Simulation summary

[BLYP] HfTi4N5 (R-3m), +1.5% uniaxial strain along [11-20]: density of states within about 0.2 eV of the Fermi level = 0.424 states/eV per atom
[GGA-PBEsol] BiBrIn2 (#44), (001) plane strained biaxially by +1.5%: density of states within about 0.2 eV of the Fermi level = 0.332 states/eV per atom, mean Fermi velocity = 6.464 10⁵ m/s, energy relative to the unstrained cell = 3.388 meV/atom, mean in-plane stress, positive in tension = 1.017 GPa
[GGA-PBEsol] WGe2 (I4/mmm), on the lattice of WSi2: density of states within about 0.2 eV of the Fermi level = 0.179 states/eV per atom, mean Fermi velocity = 5.022 10⁵ m/s
[LDA] marcasite FeTe2: density of states within about 0.2 eV of the Fermi level = 0.118 states/eV per atom
[r2SCAN+rVV10] CCr2NNb2 (#99), -1.5% [100] uniaxial strain: density of states within about 0.2 eV of the Fermi level = 0.379 states/eV per atom
[LDA+U] CrO6Te (#99): density of states within about 0.2 eV of the Fermi level = 0.117 states/eV per atom
[r²SCAN] NbO4V (#65): density of states within about 0.2 eV of the Fermi level = 0.235 states/eV per atom, spin polarisation near the Fermi level = 92.33 %, largest spin moment on one atom = 1.794 μB
[r2SCAN+D3(BJ)] Si2Sn (#139): density of states within about 0.2 eV of the Fermi level = 0.438 states/eV per atom, mean Fermi velocity = 13.01 10⁵ m/s, energy relative to the I41/amd structure = 175.2 meV/atom
[GGA-PBEsol] HfNb (R-3m): density of states within about 0.2 eV of the Fermi level = 1.419 states/eV per atom, mean Fermi velocity = 4.942 10⁵ m/s, energy relative to the C2/m structure = 40.30 meV/atom
[GGA-PBE] CoFe2Ni2Pt5 (#99), (100) plane strained biaxially by -0.5%: density of states within about 0.2 eV of the Fermi level = 1.080 states/eV per atom, spin polarisation near the Fermi level = -47.48 %, largest spin moment on one atom = 2.951 μB, energy relative to the unstrained cell = 0.898 meV/atom, mean in-plane stress, positive in tension = -2.031 GPa
[r2SCAN+D4] INNa2 (#187), lattice parameters set to Na2NBr values: density of states within about 0.2 eV of the Fermi level = 0.377 states/eV per atom
[GGA-PBE] 211 MAX phase AlCNb2, under 6 GPa pressure: density of states within about 0.2 eV of the Fermi level = 0.386 states/eV per atom
[r²SCAN] PrZn5 (#191) (remark: doubtful): density of states within about 0.2 eV of the Fermi level = 0.697 states/eV per atom
[LDA (VWN)] Fe2PdPt (#65), under 4 GPa pressure: density of states within about 0.2 eV of the Fermi level = 0.670 states/eV per atom, mean Fermi velocity = 4.200 10⁵ m/s, spin polarisation near the Fermi level = -39.41 %, largest spin moment on one atom = 2.806 μB
[r²SCAN] As2Pd2Sr (#139), (001) plane strained biaxially by +1% (remark: doubtful: the k-mesh, or the interpolation on it, may be too coarse): density of states within about 0.2 eV of the Fermi level = 0.384 states/eV per atom
[GGA-PBEsol] AgAl2Cd4Ir (#160), under 5 GPa pressure: density of states within about 0.2 eV of the Fermi level = 0.361 states/eV per atom
[PBE+D3(BJ)] Ca3La3Sn2 (Pmmm), -3% biaxial strain in the (001) plane: density of states within about 0.2 eV of the Fermi level = 1.000 states/eV per atom
[GGA-PBEsol] Co4ScSi (#187), (0001) plane strained biaxially by +2.4%: density of states within about 0.2 eV of the Fermi level = 1.162 states/eV per atom, spin polarisation near the Fermi level = -63.06 %, largest spin moment on one atom = 1.493 μB
[GGA-PBEsol] AsNb (#194): density of states within about 0.2 eV of the Fermi level = 0.382 states/eV per atom, mean Fermi velocity = 2.980 10⁵ m/s, shear modulus (Hill average) = 99.55 GPa, Young's modulus (Hill average) = 250.6 GPa, elastic constant C11 = 223.5 GPa, elastic constant C12 = 114.6 GPa
[GGA-PBE] BaSr3Pb4 (Cm): density of states within about 0.2 eV of the Fermi level = 0.459 states/eV per atom
[r²SCAN] Ge2NiRu (#26), (001) plane strained biaxially by -1.2%: density of states within about 0.2 eV of the Fermi level = 0.253 states/eV per atom, energy relative to the unstrained cell = 3.758 meV/atom, mean in-plane stress, positive in tension = -3.370 GPa
[LDA] Ti2CS2 (I4/mmm), +1.12% shear strain between [110] and [001]: density of states within about 0.2 eV of the Fermi level = 0.329 states/eV per atom
[r²SCAN] O5TiW (#38): density of states within about 0.2 eV of the Fermi level = 0.069 states/eV per atom
[LDA] CoMoNb (#46): density of states within about 0.2 eV of the Fermi level = 1.079 states/eV per atom
[revPBE] CoWS2Br2, sheet: density of states within about 0.2 eV of the Fermi level = 0.488 states/eV per atom, spin polarisation near the Fermi level = 20.25 %, largest spin moment on one atom = 0.871 μB
[GGA-PBEsol] Ni2PdSn (Fm-3m): density of states within about 0.2 eV of the Fermi level = 0.586 states/eV per atom, mean Fermi velocity = 5.723 10⁵ m/s, elastic constant C11 = 178.6 GPa, elastic constant C12 = 187.1 GPa, elastic constant C44 = 100.7 GPa
[r²SCAN] Bi2HgSi (#156): density of states within about 0.2 eV of the Fermi level = 0.470 states/eV per atom, mean Fermi velocity = 4.634 10⁵ m/s
[GGA-PBEsol] NTa (#189), (0001) plane strained biaxially by -2%: density of states within about 0.2 eV of the Fermi level = 0.094 states/eV per atom, energy relative to the unstrained cell = 20.80 meV/atom, mean in-plane stress, positive in tension = -14.65 GPa
[WC] NbS4Sn (#156): density of states within about 0.2 eV of the Fermi level = 0.378 states/eV per atom
[GGA-PBE] FeH4Li (#65): density of states within about 0.2 eV of the Fermi level = 0.458 states/eV per atom, spin polarisation near the Fermi level = -86.69 %, largest spin moment on one atom = 1.768 μB
[GGA-PBEsol] Ag6GaSn (#25), (001) plane strained biaxially by -1.5%: density of states within about 0.2 eV of the Fermi level = 0.259 states/eV per atom, mean in-plane stress, positive in tension = -2.061 GPa
[PBE+U] MoO6Re (#123), under 2.5 GPa pressure: density of states within about 0.2 eV of the Fermi level = 0.168 states/eV per atom